First-principles data

With optPBE-vdW, we obtain for Nb replacing Ti in TiCo₂Al [P4/mmm] (substitution level 1/8) an electronic DOS in a window of about ±0.4 eV centered on the Fermi energy of 0.726 states/eV per atom, a spin polarization near EF of 20.56 %, a total spin moment per cell of 7.424 μB and a largest atomic spin magnetic moment of 0.546 μB.

Calculations on a neutral N vacancy (site 3 of 6) in Zr2Ti3CrN6 [Amm2] (24-atom cell) with GGA-PBEsol yield an electronic DOS in a window of about ±0.4 eV centered on the Fermi energy of 0.409 states/eV per atom, a spin polarization near EF of 1.78 %, a total spin moment per cell of 4.886 μB and a largest atomic spin magnetic moment of 2.169 μB.

With HSE06, we obtain for a (001)-oriented surface of CaIn₃Bi₂ [C2/c] (film 8.9 angstroms in thickness) a calculated bandgap of 0.00 eV.

Calculations on a neutral Sr vacancy in SrZnC₂N₄ [P2₁/m] (32-atom supercell, referenced to the pure elements) with r²SCAN yield an energy of formation of 8.45 eV.

Calculations on a (100)-oriented surface of Fe₂Pt₂Ni₅ [C2/m] (film 12.0 angstroms in thickness) with vdW-DF-cx yield a magnetic moment per atom of 1.10 μB per atom.

With r²SCAN+SOC, we obtain for a (100)-oriented surface of CrAl₄ [I4/m] (film 9.7 angstroms in thickness) (remark: doubtful) an electronic DOS in a window of about ±0.2 eV centered on the Fermi energy of 0.470 states/eV per atom, a largest atomic spin magnetic moment of 3.201 μB and a magnitude of the largest atomic orbital magnetic moment of 0.010 μB.

Calculations on Ge₆SSe₃Te₂ [P3m1] with GW (G0W0 from PBE) yield a calculated maximum gap around the Fermi energy of 0.503 eV and a calculated energy gap between occupied and unoccupied states of 0.503 eV.

With HSE03, we obtain for Br replacing O in pyrite-type ruthenium oxide (substitution level 1/16) an electronic DOS in a window of about ±0.4 eV centered on the Fermi energy of 0.296 states/eV per atom.